Bi1 S6 Sb1 Sc2 (Cm, monoclinic); LDA; me*: 0.73 m_0
Nb1 Tl1 Zn2 (P4/mmm, tetragonal); PET-MAD-S 1.6 (machine-learned potential); Hill-averaged shear modulus GH: 54.64 GPa; modulus of elasticity (Hill average): 140.7 GPa; single-crystal elastic constant C11: 159.7 GPa; single-crystal elastic constant C12: 96.68 GPa; single-crystal elastic constant C13: 84.03 GPa; single-crystal elastic constant C33: 149.1 GPa
V4MnMo3 (Im-3m); PBEsol; V/N: 13.4 A^3/atom
Ta1 W4 (I4/m, tetragonal); PET-OMat-S (machine-learned potential); Hill-averaged shear modulus GH: 113.0 GPa; modulus of elasticity (Hill average): 298.0 GPa; single-crystal elastic constant C11: 428.0 GPa; single-crystal elastic constant C12: 206.5 GPa; single-crystal elastic constant C13: 185.2 GPa; single-crystal elastic constant C33: 453.1 GPa [measured: Ta0.2W0.8 (alloy, Im-3m): Young's modulus = 321 GPa (polycrystal, powder metallurgy, read from smoothed curve)]
1T-tantalum disulfide, -1% uniaxial strain along [11-20]; r2SCAN+D3(BJ); density of states within about 0.2 eV of the Fermi energy: 0.489 states/eV per atom; mean carrier speed at the Fermi energy: 5.440 10⁵ m/s; ΔE vs. the undeformed cell: 1.007 meV per atom; σ (uniaxial, tension positive): -1.682 GPa
Ge4 Lu3 Sc1 (Cm, monoclinic), -2% biaxial strain in the (010) plane; r2SCAN; a: 8.074 Å; lattice parameter b: 7.783 Å; length of lattice vector c: 5.462 Å; theoretical density: 8.959 g/cc; average nearest-neighbor distance: 2.712 Å; shortest Ge–neighbor distance in the first coordination shell: 2.635 Å
Bi4 Ga7 P2 Sb1 (R3m, rhombohedral); PET-OMAD-S (machine-learned potential); single-crystal elastic constant C44: 19.41 GPa; VRH Poisson's ratio: 0.306; longitudinal acoustic velocity (polycrystalline average): 3.440 km s⁻¹; transverse sound velocity vt of the polycrystalline aggregate: 1.818 km s⁻¹; Debye temperature (elastic): 200.2 K
Hf1 Mo2 O10 Ti1 (P1̄, triclinic); r2SCAN+D3(BJ); V/N: 14.6 A^3/atom